DFT results

[r²SCAN+rVV10] N/F anion-codoped Pca21 Hf0.5Zr0.5O2, N on 3.12% and F on 3.12% of the anion sublattice, zero stress, single Hf16Zr16O60N2F2 SQS, single domain, axis 1 ∥ long axis, axis 3 ∥ P (fluorite reference) (remark: not checked against measurements): piezoelectric stress constant e33 = -1.21 C m⁻², piezoelectric stress constant e31 = -1.50 C m⁻², piezoelectric stress constant e32 = -1.51 C m⁻², piezoelectric stress constant e15 = -0.24 C m⁻², piezoelectric stress constant e24 = 0.62 C m⁻²
[HSE06 ΔSCF on r²SCAN+rVV10 geometries] hexagonal La2O3 with a bare (0001) surface, C atom (in C3H9Si; bonded to 3 H and Si; one of 3 alike) of reacted SiHMe3 (split into C3H9Si (on O) and H (on La)), coverage = 0.83/nm2 (remark: not checked against measurements; other products may be lower; a little less sure, as it converged slowly): core-level C 1s binding-energy shift (relative to C bonded to 3 H and Si in gaseous SiHMe3) = -0.96 eV
[r²SCAN with semicore states] amorphous InGaZnO_x (In/Ga/Zn molar ratio 1/1/2), Zn atom (bonded to 4 O at 1.93 to 1.99 Å), sample 7, generated by quenching, no defect introduced (remark: such values missed their lab check; a learned potential made the glass): ⁶⁷Zn quadrupole coupling constant (C_Q) = 31.2 MHz
[rev-vdW-DF2] surface reaction CH3CH(CH3)OH(ads) → CH3CH(CH3)O(ads) + H(ads) on Cp-covered Rh(111) (1.9 Cp nm⁻²), cell cross-section 1.57 nm^2 (remark: this method missed its lab check on clean surfaces' barriers): transition-state energy relative to the adsorbed reactant = 0.58 eV